We ran DFT-r2SCAN on hexagonal W₃IrC₂ (P6̄m2, no. 187) and found that its net spin moment is 0.00 μB/atom.
We ran DFT-r2SCAN on hexagonal WMo₃N₆ (P6₃/mcm, no. 193) and found that its net spin moment is 0.00 μB/atom.